DFT results

r2SCAN+rVV10 on rev-vdW-DF2 geometries predicts that an ordered monolayer of the silanetriol C12H28O3Si (O-H* + R-Si(OH)3 → O-Si(OH)2R* + H2O, R = dodecyl) on hydroxylated rutile SnO2(110), with 4.7 terminal OH and 4.7 bridging OH per nm² (4.66 molecules per nm², 2 per cell) (remark: not checked against measurements; sensitive to the slab's thickness; the silanes aren't cross-linked; includes a rearrangement of the surface) has a per-molecule reaction energy ΔEr (from the uncoated surface and gaseous reactant, ΔEr < 0 favorable) of -1.25 eV.

rev-vdW-DF2 gives an ordered monolayer of the thiol C6H6S (R-SH → RS* + ½ H2, R = phenyl) on bare Rh(111) (4.6 molecules per nm², 2 per cell) (remark: not checked against measurements) a per-molecule reaction energy ΔEr (from the uncoated surface and gaseous reactant, ΔEr < 0 favorable) of -2.05 eV, a SAM formation energy per area vs the unfunctionalized surface and gas-phase precursor (favorable when negative) of -9.4 eV/nm² and a substrate workfunction (WF) before SAM deposition of 5.46 eV.